At the RPBE ΔSCF on r²SCAN+rVV10 geometries level, an F atom (in FS; bonded to S) of reacted SF4 (split into FS (on Co and Si) and 3 × F (on Si)) on bare CoSi2(111), ending in a Si-Co-Si trilayer (coverage 0.91 per nm²) (remark: not checked against measurements; other products may be lower) shows a ΔE<sub>B</sub>(F 1s) + Φ(adsorbate-free surface), relative to the average over 4 F bonded to S in gaseous SF<sub>4</sub> of -4.33 eV.
At the r²SCAN molecular dynamics level, the recoil ejection of AlF from the surface of AlN(0001) carrying 3 F per 4 outermost Al (collective outward-normal kick to AlF including bridging ligands, 3 Al-N, 1 Al-F and 1 F-Al surface bonds, Al 1.69 Å below the highest atom, 1.00 nm² cell, 0 K) (remark: not checked against measurements; it passes close to another atom; the threshold for a recoil of one of its atoms alone could be quite different) shows a recoil threshold E<sub>th</sub>, Al removed as AlF<sub>2</sub> of 12.8 eV.
According to PW6B95-D3(BJ)//ωB97X-D3(BJ), the reactant complex of the gas-phase ligand exchange SnCl2 + SiH3N(CH3)2 → Sn(N(CH3)2)Cl + SiH3Cl (singlet spin state) (remark: not checked against measurements) has a ΔH(298 K) relative to separated reactants of -80.0 kJ mol⁻¹.
At the RPBE//rev-vdW-DF2 level, breakdown of RuO<sub>3</sub>(OH) already adsorbed on Al/Ru-terminated RuAl(110) into RuO<sub>3</sub>* and OH* (remark: further bonds break past the saddle) shows an activation energy from the adsorbed reactant of 0.39 eV.
According to DFT (PBEsol), cadmium(II) telluride (space group F-43m) (pure shear stress on the (001) plane in the [110] direction) has a Cauchy shear stress at 21% shear strain of 3.68 GPa, a Cauchy shear stress at 24.5% shear strain of 4.10 GPa, a Cauchy shear stress at 28% shear strain of 4.44 GPa, a Cauchy shear stress at 31.5% shear strain of 4.64 GPa, a Cauchy shear stress at 35% shear strain of 4.67 GPa and a Cauchy shear stress at 38.5% shear strain of 4.51 GPa.
At the rev-vdW-DF2 level, the reaction Rh(acac)(cod)* → Rh(CH3C(O)CHC(CH2)O)(cod)* + H* on Rh(100) (acac: acetylacetonate, cod: 1,5-cyclooctadiene) (remark: this method puts whole depositions too far uphill; a bond is so stretched that an adsorbate may be little more than its pieces) shows a ΔE of reaction with adsorbates at infinite separation of -0.30 eV.
At the r²SCAN with a full core hole level, an O atom (of a hydroxyl; neighbours Ga at 2.05 Å (which has 6 O), In at 2.26 Å (5 O), In at 2.54 Å (5 O); H at 0.984 Å; 0.98 Å from the defect) at interstitial H (charge +1; as a hydroxyl; nearest metals Ga at 2.4 Å, In at 2.6 Å, Zn at 2.6 Å, Ga at 2.8 Å and In at 3.1 Å) in amorphous In-Ga-Zn oxide (In:Ga:Zn = 3:2:1) (1 eV broadening, energy scale calibrated to ZnO's measured peak) (remark: such values missed their lab check; a learned potential made the glass) shows an oxygen K-edge XAS onset (0.25 Mb cross-section threshold) of 532.99 eV, an O K-edge XAS centroid (528–548 eV) of 539.03 eV, an O K-edge XAS peak position (1st of 3 peaks) of 535.9 eV, a position of the 2nd of 3 oxygen K-edge absorption peaks of 538.6 eV and an E<sub>peak</sub> (O K-edge absorption, peak 3 of 3) of 540.9 eV.
At the r²SCAN on HSE06 geometries level, interstitial Pt in zinc-blende GaAs (space group F-43m) (charge +1, spin 1/2, about C1 symmetry, nucleus: Ga with 4 As at 2.41 to 2.75 Å and 1 Pt at 2.49 Å, 2.75 Å from the atom with the most spin) shows an integrated spin magnetization in the atom's Voronoi volume of 0.003 electrons.
At the HSE06 ΔSCF on r²SCAN+rVV10 geometries level, a surface Si atom (bonded to F and 3 O, and to N of the adsorbate; 1.2 Å below the adsorbate-free surface's top heavy atom) beside reacted Zr(NMe2)4 (split into C6H18FN3Zr (with F from the slab, on O and Si) and C2H6N (on Si)) on (101) facet of SiO<sub>2</sub> in the α-cristobalite phase capped with 4.9 F per nm² (surface concentration Γ = 0.61 nm⁻²) (remark: its lab check passed, but had no case like this; other products may be lower) shows a Si 2p3/2 BE (vs. E<sub>vac</sub> of the adsorbate-free surface, one-point calibration to experiment) of 109.56 eV and a Si 2p3/2 binding energy shift relative to the substrate peak of -0.28 eV.
At the HSE06 on r²SCAN geometries level, an In atom (bonded to 6 O at 2.10 to 2.36 Å) in amorphous indium gallium oxide with an atomic In:Ga ratio of 1:5 (defect-free, melt-quenched sample 5) (remark: such values missed their lab check, which had only other elements; a learned potential made the glass) shows a quadrupole coupling constant C_Q of ¹¹⁵In of 191 MHz.
According to rev-vdW-DF2, Si<sub>2</sub>H<sub>6</sub> on Si-terminated TaSi<sub>2</sub>(10-12) with 9.2 Cl atoms per nm² preadsorbed (surface cell area 1.53 nm²) (remark: this method missed its lab check on clean surfaces; the surface itself rearranges; the layer rearranges into a lower form than its reference; it may split as it lands; an adsorbate has partly split; may include a further rebuilding of the surface; the layer is metastable; it binds differently on the clean surface) has an adsorption energy relative to that on the clean surface (positive = destabilized) of 1.13 eV.
According to HSE06 on r²SCAN geometries, an O atom (bonded to 1 Ga and 2 Zn; 3.92 Å from the defect) at interstitial H (charge +1; as a hydroxyl; nearest metals Ga at 2.4 Å, Zn at 2.5 Å, Zn at 2.6 Å, Ga at 2.8 Å and Ga at 3.1 Å) in amorphous gallium zinc oxide with an atomic Ga:Zn ratio of 2:1 (remark: such values missed their lab check; a learned potential made the glass) has a nuclear quadrupole coupling constant C_Q of ¹⁷O of 5.69 MHz.